Computed values

## InGa<sub>3</sub>ScAlN<sub>6</sub> (R3, rhombohedral)
DFT-LDA results
remark: doubtful: it includes the strain energy of another functional's geometry
energy of mixing from InGa3Al2N6 and InGa3Sc2N6 in the R3 structure: -0.221 meV/atom